Simulation summary

Compound & Space group & Functional & Average nearest-neighbor distance at the 2-coordinate W site [Å] \\
\hline
monoclinic tungsten(IV) selenide & P2_1/m, monoclinic & r2SCAN+D3(BJ) & 2.506 \\